First-principles data

Q: What does LDA give for tetragonal (P42/nmc) ZrO2 with Lu on 6.25% of the cation sites and compensating vacancies on 1.56% of the O sites (clamped to the polar phase's (111) plane at -2% biaxial strain, in its own lowest orientation, one quasi-random Zr30Lu2O63 cell) (remark: not checked against measurements)?
A: The min(apc, bpc, cpc) is 5.015 angstrom.